crystal	space group	case	method	remark	enthalpy of formation [eV per atom]
FePd3B4	Pmm2	-	MACE-MPA-0 (machine-learned potential)	-	-0.01
Ge1 Hg1 Se4 Sr1	Ama2, #40	-	DFT (LDA)	doubtful: it includes the strain energy of another functional's geometry	-0.77
Cd4SnSiO8	P2/m	-	LAK	doubtful: it includes the strain energy of another functional's geometry	-1.78
Sn1 Te3	P4/nmm, #129	initial space group P4/nmm	rVV10	-	-0.11
Ti2Zr2O	P4/mmm	-	DFT (PBEsol)	-	-1.17
Bi2 I1 In1 S4	C2/m, #12	-	DFT (PBEsol)	-	-0.50
ordered ZrTaSe3.5Te0.5	Pm, #6	-	rev-vdW-DF2	-	-0.98
In1 S3 Sc1	Cmc2_1, #36	-	HSE06+D3(BJ)	doubtful: it includes the strain energy of another functional's geometry	-1.50
Ba2BiSbO6	R-3	-	DFT (LDA)	-	-2.39
ordered CsZnSb0.5P0.5	P-6m2, #187	-	DFT (PBEsol)	-	-0.33
C2 Cu1 K1	P4/mmm, #123	-	SevenNet-0 (machine-learned potential)	-	0.18
ordered Mg0.5Zn0.5O	Pm, #6	-	PBEsol+D3(BJ)	doubtful: it includes the strain energy of another functional's geometry	-2.08